Simulation summary

| Formula | Space group | System | Functional | Remark | Magnetic moment [μB/atom] | expt. |
|---|---|---|---|---|---|---|
| Mn1 Pt2 | No. 71 | - | PBEsol+SOC | not the ground state | 1.21 | - |
| Gd3 O12 Sc3 Te1 | No. 146 | - | GGA-PBEsol | - | 1.11 | - |
| Mo2 S1 Se2 Te1 | No. 156 | lattice fixed to that of Sn$_{2}$SSe$_{2}$Te | r²SCAN | - | 0.67 | - |
| Al1 Ni2 Pd1 | No. 123 | at p = 2.5 GPa | HSE | - | 0.32 | - |
| Ba2 Mo1 N1 Zn1 | No. 123 | - | HISS | - | 0.45 | - |
| Fe1 Mn1 Te2 | No. 115 | - | DFT-LDA | - | 0.93 | - |
| potassium hexafluororuthenate(V) | No. 148 | - | TASK | - | 0.38 | - |
| TaNb2Co2Mo | Cmmm | on the lattice of TaNb2W2Mo | r²SCAN | - | 0.54 | - |
| B2 Cr1 Fe1 | No. 38 | - | MS-B86bl | - | 0.67 | - |
| Ba1 Cr1 O6 Sr1 Ta1 | No. 216 | at p = 4 GPa | mBJ | not the ground state | 0.30 | - |
| Al1 Ca1 Fe3 Zn1 | No. 10 | - | r²SCAN | - | 1.26 | - |
| Au4 Hf1 Mn1 | No. 123 | at p = 16 GPa | r²SCAN | - | 0.68 | - |
| L12-ordered Fe$_{3}$Pt | - | - | HSEsol | - | 2.45 | saturation moment per atom 2.24 μB (Cu3Au type, 0 K, ordered state) |
| Au1 Ca3 Ru2 | No. 123 | - | GGA-PBEsol | doubtful | 0.34 | - |
| Al1 In1 Ti1 Y1 | No. 99 | lattice fixed to that of YScInAl | r²SCAN+SOC | - | 0.27 | - |
| As2 Mn2 Zr1 | No. 139 | - | GGA-PBEsol | - | 0.82 | - |